Computed values

CH₄/Pd(111), clean surface, 0.95 intact molecules per nm² / vdW-DF2 (remark: the same calculation in r2SCAN+rVV10 missed its lab check) / adsorption energy (negative if bound): -0.15 eV
atomic O adsorbed on hydroxylated α-Al2O3(0001), with 5.1 terminal OH and 5.1 bridging OH per nm², surface concentration 0.73E14 cm-2 / RPBE-D3//r²SCAN+rVV10 (remark: not checked against measurements; a bond of the surface opens) / adsorption energy (negative if bound): -1.78 eV / adsorption energy E_ads, with ½ E(O₂) as the adsorbate reference: 1.11 eV